DFT-HSE06 gives Zr2Ta2CoIrSi4 (space group C222, orthorhombic) (remark: doubtful) a formation energy per atom of -0.55 eV per atom.

r2SCAN+D3(BJ) gives BSe (space group Fmm2, orthorhombic) a lowest zone-center optical phonon frequency (negative if imaginary) of 123.4 cm-1.